At the DFT (r2SCAN) level, thorium diboride in P6/mmm, hexagonal shows a ΔH$_{f}$ of -0.49 eV/atom.

At the DFT (r2SCAN) level, HfW$_{2}$O$_{6}$ in P2$_{1}$/c, monoclinic shows a ΔH$_{f}$ of -2.61 eV/atom.